DFT results

Pd2ThO4 (space group I41/a) by DFT-r2SCAN -> mass per unit volume 9.44 g/cm3, E_coh per atom 5.71 eV/atom